DFT results

shorted thin-film capacitor of wurtzite-structured Al₀.₆₇Sc₀.₃₃N(0001) with Ti-terminated TiN(111) as top and bottom electrodes, 8 cation planes thick, ordered alloy with zigzag chains of the rarer cation, rock-salt TiN strained to fit the film, abrupt single-domain model, with 1 N removed and 1 O added for each outermost cation at its top interface, polarized toward the top interface, at the interface that the polarization points away from by r²SCAN+rVV10 (remark: not checked against measurements; the electrode is strained by up to 5.6%) -> number of contacts from film Sc to electrode Ti, normalized by interface area 14.5 per nm², minimum distance between Sc in the film and Ti in the electrode 2.68 angstrom, average Sc(film)–Ti(electrode) bond length 3.17 angstrom